α-cristobalite SiO₂(101) surface with 4.9 single silanol groups per nm², band of the bend of OH bonded to Al and Si (mixed with the rock of CH3 bonded to Al; the lower in wavenumber of 2 such; one mode per cell) at the reacting site after the step O-SiMe3* + AlMe3 → O-AlMe2* + SiMe4 (earlier: SiMe3(NMe2) binds at O-H and loses NMe2 as HNMe2), cell area 1.6 nm²
functional: r2SCAN+rVV10
remark: such values missed their lab check in r2SCAN+rVV10; the product may have lower forms; less sure, as it couples to atoms that were held
harm. freq.: 556 cm-1
vibrational wavenumber in the harmonic approximation with hydrogen exchanged for deuterium: 424 cm-1